Formula  Space group  Case  Method  Remark  Substitutional energy [eV]
Sr₂Pd₃CuSb₄  P-4m2  bismuth substituting for antimony (site 3 of 3), 1/16 substitution  DFT (LDA)  doubtful: it includes the strain energy of another functional's geometry  0.52
alpha′-AlH₃  -  zinc substituting for aluminum (site 1 of 2), 1/18 substitution  DFT (LDA)  doubtful: it includes the strain energy of another functional's geometry  2.67
Ti₄IrCo  P4/mmm  tungsten substituting for titanium (next to 4 Co, 1 Ir and 9 Ti), 1/16 substitution  hybrid DFT (HSE06)  doubtful  0.37
FrScSe₂  P6₃/mmc  radium substituting for francium, 1/8 substitution  DFT (LDA)  doubtful: it includes the strain energy of another functional's geometry  -0.48
orthorhombic GeSe  -  oxygen substituting for selenium, 1/16 substitution  r2SCAN+rVV10  -  -1.24
HfTiSe₄  P2/m  tantalum substituting for titanium, 1/4 substitution  DFT (LDA)  doubtful: it includes the strain energy of another functional's geometry  1.23
Mo3Al8  C2/m  Sb substituting for Mo (11-fold site), 1 in 9  DFT-PBEsol  -  2.97
CaRhSi  P4/nmm  In substituting for Si, 1 in 8  PET-OMat-S (machine-learned potential)  -  0.96
Zr₆PdIn  Pm-3  zinc substituting for indium, 1/4 substitution  DFT-PBEsol  -  0.55
fluorite-type PtIn₂  -  silicon substituting for indium, 1/16 substitution  DFT (r2SCAN)  -  0.57
Hf₃Ge₂  P4/mbm  rhodium substituting for germanium, 1/12 substitution  MACE-MPA-0 (machine-learned potential)  -  0.47
pyrite-type PbO2  Pa-3  P substituting for O, 1 in 16  hybrid DFT (HSE06)  doubtful: it includes the strain energy of another functional's geometry  1.73
NbOBr₂  -  vanadium substituting for niobium in a sheet, 1/8 substitution  PET-OMAD-S (machine-learned potential)  -  0.79
Rh₄Ge₃Si  Pm  lead substituting for germanium (site 3 of 3), 1/12 substitution  optB88-vdW  doubtful: it includes the strain energy of another functional's geometry  1.18
W₂FeB₂  P4/mbm  aluminum substituting for boron, 1/12 substitution  DFT (LDA)  doubtful: it includes the strain energy of another functional's geometry  3.08
rhombohedral BaBiO₃  R-3  gallium substituting for bismuth (site 1 of 2), 1/6 substitution  DFT (LDA)  doubtful: it includes the strain energy of another functional's geometry  -1.46
La₅Ru₂Sn  Fmmm  zirconium substituting for lanthanum (4-fold site), 1/20 substitution  DFT-PBEsol  -  0.50
D011 NiAl₃  -  manganese substituting for nickel, 1/8 substitution  PET-OMat-S (machine-learned potential)  -  0.80
RuO₃  P6₃22  chlorine substituting for oxygen, 1/18 substitution  DFT (r2SCAN)  -  0.88
Cu2HgSnTe4  I-42m  Ge substituting for Te, 1 in 16  DFT (LDA)  doubtful: it includes the strain energy of another functional's geometry  1.22
hexagonal GaTe  P63/mmc  Mn substituting for Te, 1 in 16  BEEF-vdW  -  2.95
Sc₄P₃Te  P6₃/mmc  selenium substituting for phosphorus (site 1 of 2), 1/18 substitution  DFT-PBEsol  -  -0.58
Ca2CoC2N2  Ibam  Al substituting for Co, 1 in 4  DFT (LDA)  -  2.02
Y5Si3  Fmmm  Ge substituting for Si (10-fold site), 1 in 12  DFT-PBEsol  -  -0.33